DFT results

Task: estimate the TASK result for AlNb2Sb3 (P-4m2).
Answer: density of states within about 0.2 eV of the Fermi energy 0.182 states/eV per atom

Task: estimate the HSE06 result for ordered Sc0.5In0.5N (R3m) (-0.75% uniaxial strain along [0001]).
Answer: calculated band gap 2.24 eV

Task: estimate the HSE06 result for Zn3CuTe4 (P-43m) (+2% biaxial strain in the (110) plane).
Answer: elastic strain energy 4.178 meV per atom and average in-plane stress (tensile positive) 1.062 GPa

Q: What does r²SCAN+D3(BJ)-ATM give for Mg2Si2GeO8 (C2)?
A: The static dielectric constant is 9.2.

Q: What does MACE-MPA-0 (machine-learned potential) give for Cd2BaO3 (Immm)?
A: The lowest optical-branch frequency at the BZ center (negative for an imaginary mode) is -184.5 cm⁻¹.

Q: What does PET-OMat-S (machine-learned potential) give for In5N4P (R3m)?
A: The shear modulus (VRH average) is 40.88 GPa, the Young's modulus E in the Hill approximation is 107.8 GPa, the c11 is 159.1 GPa, the c12 is 71.25 GPa, the c13 is 58.91 GPa and the c33 is 193.7 GPa.

Task: estimate the PET-OMAD-S (machine-learned potential) result for ordered Mg0.2Cd0.4Hg0.4Se (Imm2).
Answer: lowest optical-branch frequency at the BZ center (negative for an imaginary mode) 18.58 cm⁻¹, directionally averaged lattice thermal conductivity κ_L at 300 K 0.903 W m⁻¹ K⁻¹ and direction-averaged lattice contribution to the thermal conductivity at 300 K with every element isotopically pure 0.909 W m⁻¹ K⁻¹

Task: estimate the LDA result for NiFe5 (P4/mmm) (-1.5% uniaxial strain along [001]) (remark: not the ground state).
Answer: density of states within about 0.2 eV of the Fermi energy 0.972 states/eV per atom, spin polarization P close to the Fermi level -24.00 % and largest single-site spin moment (m_max) 2.476 μ_B

Task: estimate the r²SCAN result for Bi6O8S (R-3).
Answer: E_f -1.18 eV per atom

Task: estimate the PBEsol result for Al3Co2 (P-3m1) (remark: without LO-TO splitting).
Answer: highest phonon wavenumber at q = 0 (without LO–TO splitting) 391 cm⁻¹

Q: What does vdW-DF-C09 give for VCa5O6 (C2/m) (+2% uniaxial strain along [010], other dimensions held) (remark: not the ground state)?
A: The calculated band gap is 0.61 eV.

Q: What does r²SCAN give for ZnHgCdTe3 (Cm)?
A: The lowest optical-branch frequency at the BZ center (negative for an imaginary mode) is 27.03 cm⁻¹, the directionally averaged lattice thermal conductivity κ_L at 300 K is 1.698 W m⁻¹ K⁻¹ and the direction-averaged lattice contribution to the thermal conductivity at 300 K with every element isotopically pure is 1.707 W m⁻¹ K⁻¹.

Q: What does HSE06 give for Al2GaLa2Ge (P-6m2)?
A: The E_f is -0.77 eV per atom.

Q: What does PBE0 give for InSi2HS (P3m1)?
A: The calculated lowest direct band-gap energy E_dir is 3.245 eV.

Task: estimate the PET-MAD-S 1.6 (machine-learned potential) result for Al2InPN2 (P3m1).
Answer: shear modulus (VRH average) 53.75 GPa, Young's modulus E in the Hill approximation 141.3 GPa, c11 203.7 GPa, c12 77.44 GPa, c13 77.88 GPa and c33 280.1 GPa

Task: estimate the PBEsol result for NiTi (Pmma) (on the lattice of TiPd).
Answer: density of states within about 0.2 eV of the Fermi energy 1.212 states/eV per atom and mean Fermi velocity ⟨v_F⟩ 2.559 10⁵ m/s

Q: What does GW (G0W0 from PBEsol) give for Ruddlesden-Popper ZrBa2O4?
A: The calculated band gap is 4.73 eV.

Task: estimate the HSE06 result for Cu2LiSr (R-3m).
Answer: mean Fermi velocity ⟨v_F⟩ 7.224 10⁵ m/s

Task: estimate the PBEsol result for YLaK2O4 (P2/m).
Answer: speed of sound (shear waves, polycrystal) 3.132 km/s and Debye temperature from elastic constants 403.6 K

Task: estimate the PBEsol result for NiAg4 (Fmmm) (remark: doubtful: the k-mesh, or the interpolation on it, may be too coarse).
Answer: a 4.013 Å, b-axis length 4.010 Å and c lattice constant 19.07 Å

Q: What does HSE12 give for LaSe2 (C2/m)?
A: The calculated lowest direct band-gap energy E_dir is 2.838 eV.

Q: What does SCAN give for LiRbHgTe (F-43m)?
A: The electron effective mass m* is 0.35 mₑ.

Q: What does r²SCAN give for ordered In0.5Ga0.5BSb2 (Amm2)?
A: The largest normal-mode wavenumber at the simulation cell's Brillouin-zone center is 512.9 cm⁻¹.

Q: What does LDA give for Al3P2Sb (Imm2)?
A: The atomic volume is 22.7 Å³/atom.